Calculated properties

LDA run on Sn2S3Se [Pm] (remark: doubtful: it includes the strain energy of another functional's geometry) finished: relative energy E_rel (reference: P-1 ordering) = 1.868 meV/atom